First-principles data

At the r2SCAN level, the (110) surface of rock-salt GaN (Fm-3m) (7.5 Å film) shows a ⟨dNN⟩ of 2.034 angstrom, a slab thickness between the outermost nuclei of 5.821 angstrom and a minimum atomic pair distance r_min of 1.997 angstrom.
According to HSE06, the (010) surface of TiWO5 (Cm) (3.8 Å film) has a ⟨dNN⟩ of 1.757 angstrom, a slab thickness between the outermost nuclei of 3.070 angstrom and a minimum atomic pair distance r_min of 1.687 angstrom.
According to HSE06, the (110) surface plane of Al₂SiTe (No. 122) (10.5 Å film) has a ⟨dNN⟩ of 2.484 angstrom, a slab thickness between the outermost nuclei of 9.129 angstrom and a minimum atomic pair distance r_min of 2.382 angstrom.
According to r2SCAN, the (100) surface of Mg2Ag2In (P4/mbm) (7.5 Å film) has a ⟨dNN⟩ of 2.801 angstrom, a slab thickness between the outermost nuclei of 5.951 angstrom and a minimum atomic pair distance r_min of 2.757 angstrom.
According to PBEsol, a (110) film of TiRuRhZn (about 8 Å thick, with Ir for the outermost Rh) has a ⟨dNN⟩ of 2.518 angstrom, a height difference Δz between the highest and lowest atoms of 7.015 angstrom and a distance from a substituent to the closest unsubstituted atom of the slab of 2.525 angstrom.
According to HSE06, the (010) surface plane of cadmium metastannate (No. 11) (11.4 Å film) has a ⟨dNN⟩ of 2.014 angstrom, a slab thickness between the outermost nuclei of 10.44 angstrom and a minimum atomic pair distance r_min of 1.921 angstrom.
At the HSE06+D3 level, an isolated sheet of Ca₂CdI₆ (No. 162) (1 layer) shows a ⟨dNN⟩ of 3.053 angstrom, a height difference Δz between the highest and lowest atoms of 3.504 angstrom and a unit-cell parameter a of 7.682 angstrom.
At the r2SCAN level, the (010) surface of Ba6Mg5Ag (Cmmm) (9.0 Å film) shows a ⟨dNN⟩ of 3.650 angstrom, a slab thickness between the outermost nuclei of 6.175 angstrom and a minimum atomic pair distance r_min of 3.613 angstrom.
At the r2SCAN level, the (100) surface plane of Sc₂Pd₂Ga (No. 71) (4.3 Å film) shows a ⟨dNN⟩ of 2.634 angstrom, a slab thickness between the outermost nuclei of 2.194 angstrom and a minimum atomic pair distance r_min of 2.578 angstrom.
According to r2SCAN+D3(BJ), an isolated sheet of WMoSSe₃ (No. 6) (2 layers) has a ⟨dNN⟩ of 2.466 angstrom, a height difference Δz between the highest and lowest atoms of 9.854 angstrom and an average layer spacing d_avg of 6.483 angstrom.
At the r2SCAN level, the (100) surface of PdPtGe (P4/nmm) (9.6 Å film) shows a ⟨dNN⟩ of 2.443 angstrom, a slab thickness between the outermost nuclei of 7.936 angstrom and a minimum atomic pair distance r_min of 2.398 angstrom.
According to r2SCAN, the (100) surface of CaLa4N4 (I4/m) (8.2 Å film) has a ⟨dNN⟩ of 2.327 angstrom, a slab thickness between the outermost nuclei of 7.301 angstrom and a minimum atomic pair distance r_min of 2.202 angstrom.
According to r2SCAN, the (100) surface plane of SnGeTe₂ (No. 43) (19.4 Å film) has a ⟨dNN⟩ of 2.832 angstrom, a slab thickness between the outermost nuclei of 17.32 angstrom and a minimum atomic pair distance r_min of 2.667 angstrom.
According to r2SCAN, the (010) surface plane of In₂AlF₆ (No. 12) (7.2 Å film) has a ⟨dNN⟩ of 1.873 angstrom, a slab thickness between the outermost nuclei of 5.915 angstrom and a minimum atomic pair distance r_min of 1.785 angstrom.
According to r2SCAN, the (110) surface plane of La₃Cu₂Zn (No. 123) (5.1 Å film) has a ⟨dNN⟩ of 2.856 angstrom, a slab thickness between the outermost nuclei of 2.917 angstrom and a minimum atomic pair distance r_min of 2.813 angstrom.
At the r2SCAN level, the (001) surface plane of BaPdGe (No. 198) (13.5 Å film) shows a ⟨dNN⟩ of 2.667 angstrom, a slab thickness between the outermost nuclei of 11.98 angstrom and a minimum atomic pair distance r_min of 2.388 angstrom.
At the r2SCAN level, the (112̄0) surface plane of CsLiTeCl₆ (No. 149) (9.9 Å film) shows a ⟨dNN⟩ of 2.519 angstrom, a slab thickness between the outermost nuclei of 9.799 angstrom and a minimum atomic pair distance r_min of 2.194 angstrom.
At the HSE06 level, the (001) surface plane of lanthanum scandium oxide (No. 11) (19.2 Å film) shows a ⟨dNN⟩ of 2.088 angstrom, a slab thickness between the outermost nuclei of 17.39 angstrom and a minimum atomic pair distance r_min of 1.983 angstrom.
At the r2SCAN level, the (0001) surface of CsMo3S3 (P63/m) (4.4 Å film) shows a ⟨dNN⟩ of 2.575 angstrom, a slab thickness between the outermost nuclei of 2.153 angstrom and a minimum atomic pair distance r_min of 2.421 angstrom.
At the r2SCAN level, the (110) surface plane of Ge₄SeTe₃ (No. 13) (10.4 Å film) (remark: doubtful: the cells may differ in a second way, such as a distortion that only some of them made, so their differences needn't come from the stated change) shows a ⟨dNN⟩ of 2.669 angstrom.
At the PBEsol level, a (101) surface slab of PtIn₂ (about 11 Å thick, with Al for the outermost In) shows a ⟨dNN⟩ of 2.642 angstrom, a height difference Δz between the highest and lowest atoms of 8.381 angstrom and a distance from a substituent to the closest unsubstituted atom of the slab of 2.484 angstrom.
According to PBEsol, the (001) surface plane of FeCo₆Ni₅ (No. 71) (10.3 Å film) has a ⟨dNN⟩ of 2.398 angstrom, a slab thickness between the outermost nuclei of 8.529 angstrom and a minimum atomic pair distance r_min of 2.379 angstrom.
According to r2SCAN, the (010) surface plane of MoNiB₂ (No. 11) (6.0 Å film) has a ⟨dNN⟩ of 1.949 angstrom, a slab thickness between the outermost nuclei of 4.691 angstrom and a minimum atomic pair distance r_min of 1.713 angstrom.
At the r2SCAN level, the (101̄1) surface plane of Sc₄Ir₂Pt (No. 166) (11.5 Å film) shows a ⟨dNN⟩ of 2.663 angstrom, a slab thickness between the outermost nuclei of 10.54 angstrom and a minimum atomic pair distance r_min of 2.559 angstrom.